* TaVB2 [Cmcm, no. 63]: PBEsol net moment 0.00 μB/atom
* Ta2W4PdAu [Pmma]: r2SCAN energy of formation -0.12 eV/atom
* SnI2 [P-3m1]: r2SCAN+rVV10 net moment 0.00 μB/atom
* GdFeIn12Se21 [P1, no. 1]: r2SCAN+rVV10 density 5.85 g/cm³, energy above competing phases 37 meV/atom, cohesive energy 3.51 eV/atom
* Cs3KLi2(PO4)2 [P21/m]: HSE06 theoretical least direct gap 6.27 eV
* LiGdGe30Te24Se8 [Cm, no. 8]: r2SCAN+rVV10 volume 26.5 Å³/atom
* Ra3MgAu5 [Pmmn, no. 59]: r2SCAN shear modulus 17 GPa, Young's modulus 45 GPa
* K6Si2H5S4Cl [I4, no. 79]: HSE06 net moment 0.00 μB/atom
* Ni3PtGa3Al [R3, no. 146]: r2SCAN density 9.75 g/cm³, energy above competing phases 55 meV/atom, cohesive energy 4.49 eV/atom, states at Fermi level 0.28 per eV per atom
* thallium bismuth disulfide [C2/m, no. 12], (201) facet: r2SCAN surface energy 0.17 J/m2
* Mg18Ni8ZnGaSb8Te12 [Pm]: r2SCAN volume 22.3 Å³/atom
* Ba3Ir2O9 [P6_3/mmc, no. 194]: r2SCAN bulk modulus 64 GPa